First-principles data

| formula | system | method | remark | result |
|---|---|---|---|---|
| amorphous Ni55W45 with one W atom replaced by Ir | mean over sites | r²SCAN | not checked against measurements; a learned potential made the glass; only 1 site gave a value | E_f of the substitutional defect relative to bulk Ir and bulk W -0.31 eV |
| single nitrogen solute atom on a substitutional site 1.2 Å below the (110) surface of rhodium | N relaxes off the site | r2SCAN+rVV10 on rescaled rev-vdW-DF2 geometries | the same calculation in rev-vdW-DF2 missed its lab check on pure metals; metastable, as a structure with a displaced host atom lies lower | ΔE for host + NH3(g) → host with N in place of one Rh + 3/2 H2(g) + Rh(s) 1.79 eV; E_segr from a like site at 5.2 Å depth to this site (negative if exothermic) -1.74 eV |
| Mg substituting for one Ir atom 2.2 Å beneath the stepped Ir(211) surface | - | BEEF-vdW on rescaled rev-vdW-DF2 geometries | the same calculation in rev-vdW-DF2 missed its lab check on pure metals | Mg_Ir defect formation energy with chemical potentials from solid Mg and solid Ir -1.07 eV; E_segr from a like site at 4.6 Å depth to this site (negative if exothermic) -0.57 eV |
| single aluminum solute atom on a substitutional site 0.3 Å below the (10-11) surface of ruthenium | - | BEEF-vdW on rescaled rev-vdW-DF2 geometries | the same calculation in rev-vdW-DF2 missed its lab check on pure metals | Al_Ru defect formation energy with chemical potentials from solid Al and solid Ru -1.50 eV; E_segr from a like site at 4.4 Å depth to this site (negative if exothermic) -0.78 eV |
| Cu in place of one Si atom 0.3 Å below the Ni/Si-terminated NiSi(111) surface | axes b < a < c | r2SCAN+rVV10 on rescaled rev-vdW-DF2 geometries | the same calculation in rev-vdW-DF2 missed its lab check on pure metals | Cu_Si defect formation energy with chemical potentials from solid Cu and solid Si 1.20 eV; E_segr from a like site at 4.9 Å depth to this site (negative if exothermic) -0.08 eV |
| Mg in place of one Ni atom 3.8 Å below the Ni-terminated δ-Ni2Si(100) surface | axes b < a < c | BEEF-vdW on rescaled rev-vdW-DF2 geometries | the same calculation in rev-vdW-DF2 missed its lab check on pure metals; the clean slab may be magnetic | E_f(Mg_Ni) vs. solid Mg and FM bulk Ni 1.49 eV |
| substitutional Sn at the Si site 3.8 Å below the Co/Si-terminated CoSi2(110) surface | - | rev-vdW-DF2 | this method missed its lab check on pure metals | substitutional energy of Sn at the Si site (reference states: crystalline α-Sn and Si) 1.63 eV |
| C in place of one Si atom 5.6 Å below the Si-terminated ZrSi2(021) surface | axes c < a < b | BEEF-vdW on rescaled rev-vdW-DF2 geometries | the same calculation in rev-vdW-DF2 missed its lab check on pure metals | formation energy of substitutional C at the Si site with respect to CH4(g) − 2 H2(g) and Si(s) 3.03 eV |
| substitutional I at the Sc site 4.9 Å below the Al/Sc-terminated Al3Sc(111) surface | - | rev-vdW-DF2 | this method missed its lab check on pure metals | I_Sc defect formation energy with chemical potentials fixed by gas-phase HI minus ½ H2 for I and the elemental solid for Sc 5.00 eV |
| substitutional Ag at the Rh site 2.3 Å below the Al/Rh-terminated RhAl(110) surface | - | rev-vdW-DF2 | this method missed its lab check on pure metals | Ag_Rh defect formation energy with chemical potentials from solid Ag and solid Rh 1.93 eV; E_segr from a like site at 4.3 Å depth to this site (negative if exothermic) -0.53 eV |
| O in place of one Si atom 0.3 Å below the Si-terminated C49-TiSi2(021) surface | axes a < c < b, O relaxes off the site | BEEF-vdW on rescaled rev-vdW-DF2 geometries | the same calculation in rev-vdW-DF2 missed its lab check on pure metals; the real surface would probably be partly covered by its own adatoms | formation energy of substitutional O on the Si site relative to H2O(g) − H2(g) and Si(s) -0.79 eV; E_segr from a like site at 5.1 Å depth to this site (negative if exothermic) -2.99 eV |
| Al in place of one N atom 0.8 Å below the N-terminated ε-TaN(10-11) surface | Al relaxes off the site | BEEF-vdW on rescaled rev-vdW-DF2 geometries | the same calculation in rev-vdW-DF2 missed its lab check on pure metals | substitution energy (Al taken from solid Al, N returned to gaseous NH3 minus 3/2 H2) 1.23 eV; E_segr from a like site at 4.8 Å depth to this site (negative if exothermic) -6.51 eV |
| single gallium solute atom on a substitutional site 2.1 Å below the (111) surface of copper | - | RPBE on rescaled rev-vdW-DF2 geometries | the same calculation in rev-vdW-DF2 missed its lab check on pure metals | ΔE for host + GaH3(g) → host with Ga in place of one Cu + 3/2 H2(g) + Cu(s) -1.45 eV; E_segr from a like site at 4.1 Å depth to this site (negative if exothermic) 0.06 eV |
| one C atom in W(110) (substitutional site, top surface layer) | C relaxes off the site | RPBE on rescaled rev-vdW-DF2 geometries | the same calculation in rev-vdW-DF2 missed its lab check on pure metals | formation energy of substitutional C at the W site with respect to CH4(g) − 2 H2(g) and W(s) 2.81 eV; E_segr from a like site at 4.4 Å depth to this site (negative if exothermic) -1.68 eV |
| Sn_Al defect in the first atomic plane of the Al-terminated (001) facet of θ-CuAl2 | - | rev-vdW-DF2 | this method missed its lab check on pure metals | substitutional energy of Sn at the Al site (reference states: crystalline α-Sn and Al) -0.20 eV; E_segr from a like site at 4.7 Å depth to this site (negative if exothermic) -0.91 eV |
| F in place of one Nb atom 2.2 Å below the Nb(110) surface | F relaxes off the site | BEEF-vdW on rescaled rev-vdW-DF2 geometries | the same calculation in rev-vdW-DF2 missed its lab check on pure metals | F_Nb defect formation energy with chemical potentials fixed by gas-phase HF minus ½ H2 for F and the elemental solid for Nb 2.17 eV; E_segr from a like site at 4.6 Å depth to this site (negative if exothermic) 0.19 eV |
| Sc-terminated ScSi(010) surface with one Sc atom at 4.8 Å depth replaced by Ti | axes c < a < b | BEEF-vdW on rescaled rev-vdW-DF2 geometries | the same calculation in rev-vdW-DF2 missed its lab check on pure metals | Ti_Sc defect formation energy with chemical potentials from solid Ti and solid Sc 0.40 eV |
| Hf in place of one Ti atom 1.3 Å below the Al-terminated Al3Ti(110) surface | - | RPBE on rescaled rev-vdW-DF2 geometries | the same calculation in rev-vdW-DF2 missed its lab check on pure metals | Hf_Ti defect formation energy with chemical potentials from solid Hf and solid Ti 0.09 eV |
| Al-terminated RuAl(100) surface with one Al atom at 5.8 Å depth replaced by Ge | - | rev-vdW-DF2 | this method missed its lab check on pure metals | Ge_Al defect formation energy with chemical potentials from solid Ge and solid Al 0.51 eV |
| amorphous Ta36Si14N50 with one Ta atom replaced by W | mean over sites | PBEsol on r2SCAN geometries | not checked against measurements; a learned potential made the glass; only 1 site gave a value | E_f of the substitutional defect relative to bulk W and bulk Ta 0.96 eV |
| substitutional Ge at the Ni site 2.1 Å below the Al/Ni-terminated NiAl(110) surface | - | BEEF-vdW on rescaled rev-vdW-DF2 geometries | the same calculation in rev-vdW-DF2 missed its lab check on pure metals; metastable, as a structure with a displaced host atom lies lower | E_f(Ge_Ni) vs. solid Ge and FM bulk Ni 1.96 eV; E_segr from a like site at 4.2 Å depth to this site (negative if exothermic) -0.53 eV |
| Mg in place of one W atom 5.1 Å below the Si-terminated tetragonal WSi2(112) surface | - | rev-vdW-DF2 | this method missed its lab check on pure metals | Mg_W defect formation energy with chemical potentials from solid Mg and solid W 2.17 eV |
| Al in place of one Co atom 0.1 Å below the Co/Si-terminated CoSi(100) surface | - | r2SCAN+rVV10 on rescaled rev-vdW-DF2 geometries | the same calculation in rev-vdW-DF2 missed its lab check on pure metals; the slab may have a lower magnetic state; the clean slab may be magnetic | E_f(Al_Co) vs. solid Al and FM bulk Co 0.17 eV |
| single copper solute atom on a substitutional site 4.6 Å below the (111) surface of platinum | - | RPBE on rescaled rev-vdW-DF2 geometries | the same calculation in rev-vdW-DF2 missed its lab check on pure metals | Cu_Pt defect formation energy with chemical potentials from solid Cu and solid Pt -0.53 eV |